Computed values

hafnium diphosphide (HfP2) (space group #62) / r²SCAN+rVV10 / α_V/3 at room temperature (r2SCAN, full QHA): 8.1 10⁻⁶/K / percentage of the positive CTE contribution offset by negative-Grüneisen modes at room temperature (r2SCAN): 0.0 %
lithium metatitanate (Li2TiO3) (space group #12) / DD-r²SCANH / calculated E_g: 5.58 eV
Sm2SCl4 (space group #15) / r2SCAN meta-GGA (remark: 4f moments left out) / magnetic moment: 0.00 μB per atom
Cr6BeGeO12 (space group #161) / r²SCAN+U / cell volume per atom: 9.4 Å³/atom
GaPd4Mn2Sb (space group #166) / r2SCAN meta-GGA / largest atomic magnetic moment: 4.13 μ_B / saturation magnetization: 0.83 T / modulus of the electron spin polarization P(E_F): 20 % / energy gain of the FM state over the most stable alternative spin configuration: 34 meV per magnetic atom
Cr2TiSe4 (space group C2/m) / r2SCAN meta-GGA / enthalpy of formation: -1.01 eV atom⁻¹
Ni2WB2 (space group #65) / r2SCAN meta-GGA / enthalpy of formation: -0.09 eV atom⁻¹
post-perovskite RhCaO3, j: 0.35, double counting: following, kelvin: 600 / PBEsol+DMFT at 600 K with J = 0.35 eV / minimum of the magnetic-ion character at the VBM and at the CBM (DMFT, 0 if gapless or if the gap is set by a wide band): 0.0 %
Au4Mn (space group #164) / r2SCAN meta-GGA / largest atomic magnetic moment: 4.10 μ_B / saturation magnetization: 0.00 T / modulus of the electron spin polarization P(E_F): 0.0 % / energy gain of the FM state over the most stable alternative spin configuration: -19 meV per magnetic atom [expt.: Au4Mn (I4/m): ordered moment = 4.15 μB (for Mn); Au4Mn (Ni4Mo type, I4/m): saturation moment per atom = 0.83 μB (0 K, ordered state)]
TaThN3 (space group #62) / r²SCAN+rVV10 / shear elastic modulus: 142 GPa / Young's modulus E: 361 GPa
KAlS2 (space group Pna21) / HSEsol / calculated minimum direct energy gap: 4.77 eV / volumetric mass density: 2.17 g/cm3 / energy relative to the most stable decomposition products: 66 meV atom⁻¹
Ba2TaMoO6 (space group Cmcm) / r2SCAN meta-GGA / enthalpy of formation: -2.98 eV atom⁻¹